Simulation summary

When monoclinic Ag$_2$AuBr$_6$ (space group P2$_1$/c, monoclinic) is calculated with r2SCAN+rVV10, the K$_0$ is 20 GPa.